3C-SiC (F4̄3m, cubic), B_{C}-V_{C} associate, lowest-energy configuration for each charge state by r²SCAN (remark: one charge would lose its carrier to a band; not checked against measurements) => transition level ε(0/-) measured from the VBM 1.74 eV, shift per unit pressure of the (0/-1) defect level measured from the valence band edge, E_T − E_V -4 meV/GPa, pressure coefficient of the energy separation from the (0/-1) level up to the CBM 1 meV/GPa
m-HfO₂, Si_{Hf}-Cuᵢ associate, lowest-energy configuration for each charge state by HSE (remark: not checked against measurements) => transition level ε(3+/2+) measured from the VBM 0.66 eV, shift per unit pressure of the (+3/+2) defect level measured from the valence band edge, E_T − E_V -16 meV/GPa, pressure coefficient of the energy separation from the (+3/+2) level up to the CBM 17 meV/GPa